{"formula": "ZnWO4", "sg": "P2/c", "case": "Li on Zn's site, in the growth that favours it most", "xc": "r2SCAN with HSE06 band edges", "formation energy for EF in the middle of the band gap [eV]": 0.39}
{"formula": "cubic Ti₄P₃ (100)", "sg": "I-43d", "case": "terminated by half a layer of Ti over P and, on the other side, terminated by half a layer of Ti over 2 P", "xc": "r²SCAN", "average surface energy [J m-2]": 1.55, "mean surface stress (fxx + fyy)/2 (tension positive) [N/m]": 1.1}
{"formula": "cubic RbPaS₃", "sg": "Pm-3m", "case": "W_Pa center", "xc": "r2SCAN+rVV10 with HSE06 band edges", "spectral width of the emission at T = 300 K (h⁺ capture, initial q = -2) [eV]": 0.28}
{"formula": "quartz (silica)", "sg": "P3₂21", "case": "nearest-neighbor Hf_Si–As_Si pair", "xc": "PBE0", "complex binding energy for As_Si• + Hf_Si× -> (As_Si-Hf_Si)• (positive = bound) [eV]": 0.21}